{"compound": "Ru₃MoN₂", "space_group": "P3m1, #156", "method": "PBEsol", "volume [Å³/atom]": 11.0}
{"compound": "C₆H₁₄O₅", "space_group": "C2, #5", "system": "pressurized to 1.5 GPa", "method": "PET-OMat-S+D3(BJ) (machine-learned potential)", "frequency of the lowest Γ-point optical mode (negative values denote imaginary frequencies) [cm-1]": 114.0}
{"compound": "alpha-BFO", "system": "[11̄00], [0001] shear strain component = +6.75%", "method": "r2SCAN+rVV10", "theoretical E_g^dir [eV]": 1.884}
{"compound": "Ag₅Al₂", "space_group": "I4/mmm, #139", "system": "pressurized to 7.5 GPa", "method": "HSE06", "volume [Å³/atom]": 15.7}
{"compound": "PdTl₆", "space_group": "P4/mmm, #123", "method": "SevenNet-l3i5 (machine-learned potential)", "VRH shear modulus G [GPa]": 3.98, "E_Hill [GPa]": 11.41, "C11 [GPa]": 34.19, "C12 [GPa]": 30.35, "C13 [GPa]": 25.17, "C33 [GPa]": 33.10}
{"compound": "VPd₃", "space_group": "P6₃/mmc, #194", "system": "under biaxial strain of +1.5% in the (0001) plane, other dimensions fixed", "method": "rVV10", "mean density of states in a window of roughly ±0.2 eV centred on E_F [states/eV per atom]": 0.857, "spin polarization ratio near the Fermi energy [%]": 68.49, "max. atomic spin moment m_s [μ_B]": 1.128, "magnetocrystalline anisotropy per atom (positive favours an easy axis over an easy plane) [meV per atom]": -0.094, "uniaxial magnetocrystalline anisotropy constant K_u (positive for easy axis) [MJ/m³]": -0.969, "orbital moment m_orb of the most strongly magnetic element [μ_B]": 0.002}
{"compound": "scandium sesquisulfide (Sc₂S₃)", "space_group": "Fddd, #70", "system": "-0.8% uniaxial deformation along [001]", "method": "HSE06", "volume [Å³/atom]": 21.2}
{"compound": "C2H6N10S2", "space_group": "P-1", "method": "HSE06+D3", "remark": "doubtful", "orientationally averaged effective hole mass (harmonic average) [m₀]": 1.524}
{"compound": "YScZnIn", "space_group": "P4₂/mmc, #131", "method": "HSE06", "theoretical band-gap energy [eV]": 0.00}
{"compound": "TaSSe", "system": "freestanding sheet, using the MoSSe cell parameters", "method": "LDA", "theoretical band-gap energy [eV]": 0.00}
{"compound": "LaAu₃Al₂", "space_group": "P6/mmm, #191", "method": "HSE06", "bulk modulus [GPa]": 107}
{"compound": "SC16 gallium(III) arsenide", "space_group": "Pa3̄, #205", "method": "PBE0", "theoretical band-gap energy [eV]": 0.70, "experiment": "GaAs (phase not stated): band gap = 1.4 eV (n+ layer, rounded value)"}